Simulation summary

* hafnium tantalum silicide Hf2TaSi6 (C222, No. 21): rSCAN atomic volume 15 A^3/atom
* In2GaAlP4 (Pm), -2% uniaxial strain along [010]: SCAN+rVV10 elastic strain energy 3.732 meV per atom, applied uniaxial stress (σ > 0 for tension) -2.605 GPa
* intermetallic BaMgAg (P4/nmm, No. 129): PBEsol formation energy -0.2 eV per atom
* intermetallic WMoCuAl9 (P312, No. 149): PBEsol (remark: doubtful) ab-plane electron-phonon resistivity at 300 K 199.2 micro-ohm cm, ρph(300 K) along c 195.9 micro-ohm cm, EPC constant λ 1.859, mean free path of electrons at 300 K 2.482 nm
* titanium niobium carbide Ti3NbC4 (R-3m, No. 166): r2SCAN-L DOS near EF (about ±0.2 eV) 0.255 states/eV per atom
* scandium gallium phosphide Sc2GaP (Cmcm, No. 63), -1% biaxial strain in the (001) plane: MACE-MPA-0 (machine-learned potential) elastic strain energy 1.897 meV per atom, average in-plane stress (σxx + σyy)/2 (tensile > 0) -1.555 GPa
* Cs2AsOF5 (I4mm, No. 107): r2SCAN formation energy -2.6 eV per atom
* KAsF6 (R-3, No. 148), +3% uniaxial strain along [0001], other dimensions held: DD-PBE0 theoretical E_gap 12.4 eV
* D022 Al3V, +4.5% shear strain between [100] and [001]: HSE06 softest optical mode frequency at q = 0 (negative if unstable) 223.9 cm⁻¹
* scandium manganese germanide ScMnGe (P-62m, No. 189): r2SCAN magnetic moment per atom 1.2 Bohr magnetons per atom
* indium selenide In2Se5 (I4/m, No. 87): r2SCAN formation energy -0.4 eV per atom
* hafnium tin sulfide Hf2SnS6 (C2/m, No. 12): HSE06+D3(BJ) directionally averaged hole effective mass (harmonic mean) 0.588 m₀, GH 28.55 GPa, E_VRH 70.45 GPa, ν (Hill average) 0.234
* ordered CdS0.4Se0.4Te0.2 (R3m, No. 160): PBEsol formation energy -0.4 eV per atom
* ordered Hf0.75Zr0.25O2 (I-42m, No. 121): PBEsol atomic volume 11 A^3/atom
* RbSeO4 (P-1, No. 2): HISS softest optical mode frequency at q = 0 (negative if unstable) 48.23 cm⁻¹
* Ca3NBi (P63/mmc): HSE06 lattice parameter a 6.946 Å, c lattice constant 6.004 Å, theoretical density 4.544 g/cc, average nearest-neighbor distance ⟨dNN⟩ 2.574 Å, mean bond length at the Bi site for 12-fold coordination 3.602 Å